Ba2Gd2O5 [No. 99] by DFT-r2SCAN => net moment 0.00 μB per atom
(310) Br3La3Si surface [No. 214] by DFT-r2SCAN => surface energy 0.50 J/m²
weberite-type Ag2AlF7Zn by DFT-r2SCAN => energy of formation -2.57 eV per atom
(10-1) Ag5Ba2S6Y surface [No. 12] by r2SCAN+rVV10 => surface energy 0.68 J/m²